Computed values

Formula & Method & Remark & lg(k$_{fwd}$/s⁻¹) at 200 °C & lg(k$_{fwd}$/s⁻¹) at 300 °C & lg(k$_{fwd}$/s⁻¹) at 400 °C & log10 of the reverse reaction rate per site in s⁻¹ at unit coverages and 300 °C \\
\hline
surface decomposition of SiFN(CH$_{3}$)$_{2}$* to SiN(CH$_{3}$)$_{2}$* + F* on the Si termination of NbSi$_{2}$(10-12) & harmonic transition-state theory on optB88-vdW//rev-vdW-DF2 & the same calculation in rev-vdW-DF2 missed its lab check on barriers & 4.6 & 6.3 & 7.4 & 5.3 \\